Computed values

Task: estimate the GGA-PBEsol result for a two-dimensional crystal of S<sub>2</sub>W.
Answer: IP 5.74 eV

Q: What does optB88-vdW give for HfS<sub>4</sub>Sn (space group #10)?
A: The V/N is 23.1 Å^3/atom.

Q: What does rev-vdW-DF2 give for I<sub>3</sub>In (space group #14) (-1.5% biaxial strain parallel to (001))?
A: The strain-induced change in total energy is 0.847 meV atom⁻¹ and the average of the two in-plane principal stresses (tension taken as positive) is -0.213 GPa.

Q: What does rigid-ion Morse (force field) give for BaGe<sub>3</sub>O<sub>9</sub>Sn (space group #188) (ε<sub>biax</sub> = +3.6% in the (10-10) plane, all other strains zero)?
A: The strain-induced change in total energy is 27.11 meV atom⁻¹ and the average of the two in-plane principal stresses (tension taken as positive) is 6.933 GPa.

Task: estimate the LDA result for Sn2SeTe (space group P4/mmm).
Answer: formation enthalpy -0.32 eV per atom

Task: estimate the LDA result for SeTe<sub>3</sub>W<sub>2</sub> (space group #6) (+1.5% uniaxial deformation along [010]).
Answer: electronic DOS in a window of about ±0.4 eV centered on the Fermi energy 0.272 states/eV per atom

Task: estimate the r²SCAN result for AlLiNi<sub>3</sub>O<sub>5</sub> (space group #12).
Answer: largest atomic spin magnetic moment 1.660 μB

Task: estimate the GGA-PBEsol result for Al<sub>8</sub>C<sub>3</sub>Sn<sub>3</sub> (space group #12).
Answer: shortest Sn nearest-neighbour distance 2.683 angstrom and maximum distance from Sn to its first-shell neighbors 3.288 angstrom